Simulation summary

[r2SCAN] hexagonal Ru [No. 194], cleavage along a (0001) plane decorated with O interstitials, 1 O per 4 primitive in-plane unit cells (planar density 3.95 × 10¹⁴ cm⁻²), electrically neutral cell, fracture plane between layers initially 2.13 Å apart (remark: not checked against measurements): change in unrelaxed cleavage energy per O atom with respect to the pristine crystal = -2.71 eV, theoretical cohesive strength for rigid-block separation = 34.7 GPa, change in peak cohesive stress (σ_max − σ_max,pure)/σ_max,pure = -12.5 %
[ωB97M-V//ωB97X-D3(BJ)] gas-phase dissociation SnMe(OH)3 → SnMe(OH)2 + OH (remark: not checked against measurements): BDE at 0 K = 3.91 eV
[r2SCAN] tetragonal WSi2 [No. 139], free-standing (101) nanofilm (thickness 1.19 nm), slab of 12 atomic planes cleaved to leave Si 0.99 Å above the underlying W plane on each face, conduction along [1-1-1] at 300 K (remark: not checked against measurements): ballistic Landauer conductance per unit width at μ − EF = -0.2 eV = 7.49 G₀/nm, ballistic Landauer conductance per unit width at μ − EF = -0.1 eV = 6.84 G₀/nm, ballistic Landauer conductance per unit width at μ − EF = +0.1 eV = 5.87 G₀/nm, ballistic Landauer conductance per unit width at μ − EF = +0.2 eV = 5.30 G₀/nm
[r2SCAN] an O vacancy with added 2 H near the interface of amorphous HfO2 on amorphous In3GaZn2O8, 2.9 Å into the amorphous In3GaZn2O8 from interface 1 (remark: one site in one model; includes a wider rearrangement of the stack; a lower structure may be missing; the passivant doesn't stay bonded at the defect; not checked against measurements): Eb relative to 2 free H atoms (positive if bound), EF at the VBM of a-In3GaZn2O8 = 7.40 eV, EB (positive = exothermic binding) from 2 atomic H, midgap EF in a-In3GaZn2O8 = 6.22 eV
[r2SCAN + Boltzmann transport with electron-phonon scattering] cubic ReO3 [Pm-3m] (remark: this method missed its lab check on Hall coefficients for a constant mean free path): ordinary Hall effect (OHE) coefficient at 295 K (weak field, negative for electrons) = -2.75 ×10⁻¹⁰ m³/C, Hall mobility limited by electron-phonon scattering at T = 295 K = 49 cm²/(V s)
[LC-ωPBE-D3(BJ)/SMD//B3LYP-D4 with no outer waters] formation of [CeF2(H2O)6]²⁺ from [CeF(H2O)7]³⁺ and F⁻ in aqueous solution with release of H2O (remark: the same calculation in ωB97M-V/SMD missed its lab check; the method's mean absolute error on like measurements is 8.8 log units): log10 K_assoc at T = 25 °C = 26.8
[RPBE + transition-state theory with r2SCAN vibrations] Si adatom on Ru/Si-terminated Pnma Ru2Si(010), ideal bulk-truncated surface (remark: the same calculation in r2SCAN missed its lab check on pure metals' adatoms; this ideal face wouldn't be stable in equilibrium): base-10 logarithm of the defect diffusion coefficient (cm²/s) parallel to [100] at 300 °C = -7.1
[ωB97M-V//ωB97X-D3(BJ)] gas-phase DI channel e⁻ + CH2Br2 → 2e⁻ + CH2Br⁺ + Br: thermochemical threshold at 0 K = 11.25 eV
[PW6B95-D3(BJ)//ωB97X-D3(BJ)] the gas-phase ligand exchange Ru(CH3)Cp(CO)2 + SiH2Cl2 → RuCpCl(CO)2 + SiH2ClCH3 (remark: not checked against measurements; part of the path wasn't followed, so the barrier may be higher): singlet TS enthalpy relative to isolated reactants (T = 298 K) = 122.6 kJ/mol
[r2SCAN] indium gallium oxide (amorphous, 1 In per 1 Ga), In atom (neighbours O at 2.02, 2.11, 2.13, 2.16 and 2.22 Å; nearest metal In at 3.12 Å; 2.3 Å from the defect) at an O vacancy (charge +1; the missing O was bonded to 3 In and 1 Ga; nearest metals Ga at 1.8 Å, In at 2.3 Å, In at 2.6 Å, In at 2.7 Å and Ga at 3.6 Å) (remark: a learned potential made the glass; this form is never the stable one in HSE06): s-channel spin population in the atom's projector augmented-wave sphere = 0.007 electrons, p component of the local spin magnetization in the PAW sphere = 0.007 electrons, d-projected spin population within the atomic PAW sphere = 0.007 electrons
[r2SCAN] β-Ga2O3:W (C2/m) with [W] = 1.6×10²¹ cm⁻³ (4.17% of the Ga sites), uncharged dopants in a regular array, each next to 6 oxygen atoms, r2SCAN lattice as before doping, mirror-only site symmetry, SOC ignored (remark: not checked against measurements; one dopant per cell can't show mixed charge states; dopant states pin the Fermi level, so the carrier count is an estimate): number of free electrons per dopant atom = 0.12
[transition-state theory on HSE06-D3(BJ)//r2SCAN+rVV10] amorphous Ta2O5 with 4.7 OH per nm², reaction O-H* + MoCl5 → O-MoCl4* + HCl at a full inhibitor layer of ethanol (bound by EtOH + OH* → C2H5O* + H2O; 4.7 per nm²), less one molecule per cell,, 1.27 nm² cell, gas at 10 Pa (remark: not checked against measurements; a surface atom is drawn up, over an unknown barrier; from a constrained structure, not a true saddle; one patch of a glass that a learned potential made; the slab has a lower form; the top may be a constrained point on the way into the layer; with estimated vibrations): log10 of the net rate per site in s⁻¹ at 250 °C, ignoring competing reactions = 1.6, log10 of the net rate per site in s⁻¹ at 400 °C, ignoring competing reactions = 1.3, log10 of the net rate per site in s⁻¹ at 550 °C, ignoring competing reactions = 1.1
[PBEsol] o-HfO2 [No. 29], diffusion of interstitial W, path: the lowest for long-range travel along one line, charge +2 (remark: not checked against measurements): activation barrier for hopping = 2.83 eV, activation volume for migration (positive when the barrier increases with pressure) = -2.5 Å³, strain derivative of the migration barrier for biaxial strain in the (001) plane (tensile positive) = 168 meV/%, strain derivative of the migration barrier for uniaxial stress along [100] (tensile strain positive) = -10 meV/%
[BEEF-vdW on rev-vdW-DF2 geometries] bare Cu(111) substrate, ordered monolayer of the phosphonic acid C6H7O3P (R-PO(OH)2 → RPO3* + H2, R = phenyl) (remark: not checked against measurements; a small difference, which magnifies errors): differential reaction energy per molecule from 3.64 to 4.55 molecules/nm² (negative = favorable) = -2.4 eV
[r2SCAN on HSE06 geometries] 4H-SiC [P63mc], B on C's site next to N on C's site, 4H polytype, charge +1, spin 1/2, on the hexagonal site of C and the quasi-cubic site of C, about C1 symmetry: total net spin on boron atoms = 0.29 electrons, total net spin on carbon atoms = 0.54 electrons, total net spin on nitrogen atoms = 0.00 electrons, total net spin on silicon atoms = 0.17 electrons
[ωB97M-V/SMD//B3LYP-D4] SiH(NH2)2–NHSiH3 + HF/H3O⁺ reaction in water (Si–N cleavage, cluster model of H-rich nitride or polysilazane), reactants plus 3 explicit H2O, preformed etchant complex conc. 1 M, associative mechanism (remark: this method missed its lab check): reactant complex (RC) electronic energy relative to infinitely separated reactants = -94.7 kJ/mol, electronic energy of the first saddle point (Si–F bond making with 4 H transfers) relative to the separated-reactant asymptote = -90.0 kJ/mol, relative electronic energy of the first intermediate (adduct, separated reactants = 0) = -186.9 kJ/mol, second-transition-state electronic energy ΔE measured from the isolated reactants (Si–O bond making) = -159.7 kJ/mol, relative electronic energy of the second intermediate (adduct, separated reactants set to zero) = -187.1 kJ/mol, electronic energy of TS3 (3 H transfers) relative to the separated reactants = -160.1 kJ/mol
[r2SCAN+rVV10//rev-vdW-DF2] surface reaction CNH(ads) → NH(ads) + C(ads) on Mo/N-terminated β-Mo2N(001) (remark: not checked against measurements; the program warned about an electronic state): reaction energy for separately adsorbed reactants and products = -1.12 eV
[r2SCAN+rVV10] HfO2 in the monoclinic P21/c structure with 3.12% O-site vacancies, uncompensated, coherent with the polar phase's (111) plane at 0% biaxial strain, in its own energetically preferred orientation, Hf32O62 simulation cell (remark: the monoclinic phase is strongly distorted): mass density = 10.001 g/cm³, effective polar vibrational mode frequency = 282 cm⁻¹
[r2SCAN+rVV10] HfO2, tetragonal, S.G. P42/nmc, 3.12% of cation sites occupied by Si, cell and ions relaxed to zero stress, single Hf31SiO64 SQS cell: mass density = 10.399 g/cm³
[ωB97M-V/SMD//B3LYP-D4] the aqueous cleavage of the Si-O bond of Si(OSiH3)(OH)2-OSiH3 (a cluster model of SiO2) by water (helped by F⁻), 3 further explicit waters, etchant at 1 mol/L, an alternative to the lowest path found, associative path (remark: this method missed its lab check): Gibbs energy of activation at 25 °C taken as the largest increase from the reactants or any preceding minimum = 72.3 kJ/mol
[DD-RSH-CAM] HfZrO4 [P-1], In on Hf's site, an ordered alloy (remark: this method missed its lab check): upper limit of the stable charge-state range = 3 e, lowest stable defect charge state = -1 e
[PBE0-D3(BJ)/SMD//B3LYP-D4] the aqueous reaction CH3C(O)OOH + SiH2F(GeH3) → CH3COOH + SiH2F(OGeH3), undissociated molecules at 1 mol/L in pure water, no explicit solvent (remark: checked against only a few measurements): Gibbs free energy of reaction at 25 °C = -444.7 kJ/mol
[r2SCAN ΔSCF on r2SCAN+rVV10 geometries] (2×2) phase of fcc-site O on Ir(111) at 1/4 ML coverage, F atom (bonded to C, and to Ir of the surface) of intact adsorbed hexafluorobutadiene, adsorption density 0.98 nm⁻² (remark: its lab check passed, but had no case like this; at best metastable, as a reacted form is lower; a bond of the surface opens): F 1s core-level binding energy (CLBE, Fermi-level reference, aligned to one measured peak) = 684.91 eV
[ωB97M-V/SMD//B3LYP-D4] first transition state in the aqueous cleavage of the Si-N bond of Si(CH3)(NH2)2-NHSiH3 (a cluster model of SiCN) by acid hydrolysis with H3O⁺, 3 further explicit waters, etchant at 1 mol/L, associative path; at this point: Si-O forms: Si–N(leaving group) Wiberg bond index = 0.81, q_IAO(central Si) = 1.67 e, IAO partial charge of the leaving nitrogen atom = -1.18 e, Si-O WBO (bond being formed) = 0.16